Computed values

the reaction N2H4* + Cl* → NH2NH* + HCl* on Mo(110) precovered with 5.3 Cl per nm² (1.12 nm² cell) was studied in RPBE//rev-vdW-DF2 (remark: the layer rearranges into a higher form than its reference, and a lower one may exist), where its ΔE‡ from the separately adsorbed reactants equals 0.98 eV.
Within r2SCAN+rVV10//rev-vdW-DF2, the reaction NH3* + F* → NH2* + HF* on N/Ti-terminated TiN(100) (remark: the same calculation in rev-vdW-DF2 missed its lab check; freeing the products takes more than this barrier; a lower minimum lies just before the saddle; a reactant or product has no intact minimum) is found to have a ΔE‡ from the separately adsorbed reactants of 1.87 eV.
Within RPBE//rev-vdW-DF2, the surface step CH₂CHCO* + O* → CHCHCO* + OH* on the (0001) face of ruthenium is found to have a ΔE‡ from the separately adsorbed reactants of 1.46 eV.
Within optB88-vdW//rev-vdW-DF2, the reaction CH3N(C)CH2CNCH3* + O* → CH3N(C)CH2CNCH2* + OH* on Ni(111) (remark: the same calculation in rev-vdW-DF2 missed its lab check) is found to have a ΔE‡ from the separately adsorbed reactants of 1.21 eV.
TaF₅(ad) + Al(N(CH₃)₂)2(ad) → TaF₄(ad) + Al(N(CH₃)₂)2F(ad) on Al₃Ta(110) (Al-terminated) was studied in rev-vdW-DF2 (remark: this method missed its lab check), where its ΔE‡ from the separately adsorbed reactants equals 0.09 eV.
Within RPBE//rev-vdW-DF2, formation of TiF₃* and CH₄* from Ti(CH₃)F₃* and H* on Al-terminated γ-TiAl(110) (remark: a much lower path may exist) is found to have a ΔE‡ from the separately adsorbed reactants of 1.18 eV.
the reaction TiI4* + Si* → TiI3* + SiI* on Si-terminated C49-TiSi2(021) (axes a < c < b) was studied in rev-vdW-DF2 (remark: this method missed its lab check; the surface itself rearranges), where its ΔE‡ from the separately adsorbed reactants equals 0.41 eV.
Within rev-vdW-DF2, cyclo[CCHCHCHCHCH](ads) + O(ads) → cyclo[CCCHCHCHCH](ads) + OH(ads) on Rh(111) (remark: this method missed its lab check) is found to have a ΔE‡ from the separately adsorbed reactants of 1.51 eV.
the surface step CCH₂CH₂C* + O* → CCH₂CHC* + OH* on the (111) face of iridium was studied in r2SCAN+rVV10//rev-vdW-DF2 (remark: the same calculation in rev-vdW-DF2 missed its lab check), where its ΔE‡ from the separately adsorbed reactants equals 1.72 eV.
Within rev-vdW-DF2, the β-Mo₂N(001) surface reaction MoO(OH)Br₂(ad) + H(ad) → MoOBr₂(ad) + H₂O(ad) (Mo/N termination) (remark: this method missed its lab check; the saddle is only one stage's, and another may be higher; DFT didn't follow the whole path) is found to have a ΔE‡ from the separately adsorbed reactants of 1.98 eV.
the reaction NH3* + Cl* → NH2* + HCl* on Si-terminated TiSi(210) (axes b < c < a) was studied in r2SCAN+rVV10//rev-vdW-DF2 (remark: the same calculation in rev-vdW-DF2 missed its lab check; a lower minimum lies just before the saddle), where its ΔE‡ from the separately adsorbed reactants equals 1.85 eV.
Within rev-vdW-DF2, the reaction Co(acac)3* + H* → Co(acac)2* + Hacac* on Co/Si-terminated CoSi(100) (Hacac: acetylacetone (enol), acac: acetylacetonate) (remark: this method missed its lab check; the saddle is only one stage's, and another may be higher; DFT didn't follow the whole path) is found to have a ΔE‡ from the separately adsorbed reactants of 0.96 eV.
the reaction MoH2Cp2* + H* → MoHCp2* + H2* on Si-terminated tetragonal MoSi2(112) was studied in rev-vdW-DF2 (remark: this method missed its lab check), where its ΔE‡ from the separately adsorbed reactants equals 0.94 eV.
Within rev-vdW-DF2, the reaction NH* + O* → OH* + N* on W(110) (remark: this method missed its lab check) is found to have a ΔE‡ from the separately adsorbed reactants of 1.65 eV.
Within rev-vdW-DF2, the reaction NbF5* + Si* → NbF4* + SiF* on Si-terminated NbSi2(10-12) (remark: this method missed its lab check) is found to have a ΔE‡ from the separately adsorbed reactants of 0.63 eV.
Within optB88-vdW//rev-vdW-DF2, the surface reaction CH(ads) + O(ads) → OH(ads) + C(ads) on Co(0001) (remark: the same calculation in rev-vdW-DF2 missed its lab check) is found to have a ΔE‡ from the separately adsorbed reactants of 1.70 eV.